Simulation summary

Crystal  System  Theory  Remark  Result
a-InGaZnO$_{4}$ (cooling rate 270 K/ps)  Zn atom (bonded to 4 O at 1.94 to 2.08 Å), undefected host, quenched structure no. 3  DFT-r2SCAN  such values missed their lab check; a learned potential made the glass  quadrupole coupling C_Q of ⁶⁷Zn 15.8 MHz; field-gradient asymmetry η 0.45
amorphous In-Ga-Zn oxide (In:Ga:Zn = 2:1:2)  Zn atom (bonded to 4 O; 2.13 Å from the defect) at an O vacancy (charge +2; the missing O was bonded to 2 Ga and 1 Zn; nearest metals Zn at 2.1 Å, Ga at 2.3 Å, Ga at 2.8 Å, Zn at 3.1 Å and In at 3.1 Å)  HSE06 on r2SCAN geometries  such values missed their lab check; a learned potential made the glass  quadrupole coupling C_Q of ⁶⁷Zn 49.3 MHz
amorphous InZnO_x (In/Zn = 1/3)  Zn atom (bonded to 4 O; 3.62 Å from the defect) at an O vacancy (charge +2; the missing O was bonded to 3 In and 1 Zn; nearest metals Zn at 1.7 Å, In at 2.6 Å, In at 2.7 Å, In at 2.8 Å and Zn at 3.2 Å)  DFT-r2SCAN  such values missed their lab check; a learned potential made the glass; includes a lasting rearrangement of the glass  quadrupole coupling C_Q of ⁶⁷Zn 17.3 MHz; field-gradient asymmetry η 0.86
amorphous mixed oxide of indium, gallium and zinc in the atomic proportions 5:1:3  Zn atom (bonded to 5 O; 3.95 Å from the defect) at an O vacancy holding one H (charge -1; as H on metal; the missing O was bonded to 1 Ga and 2 Zn; nearest metals Zn at 2.0 Å, Zn at 2.0 Å, Ga at 2.1 Å, In at 2.6 Å and Ga at 3.3 Å)  LAK on r2SCAN geometries  such values missed their lab check; a learned potential made the glass; metals trap two of the electrons, and in HSE06 such forms are almost never as stable as charge +1  quadrupole coupling C_Q of ⁶⁷Zn 14.6 MHz